Simulation summary

* LaScS3 (Pnma, orthorhombic): r²SCAN, of the electrons alone, at long wavelengths birefringence 0.066, refractive index 2.688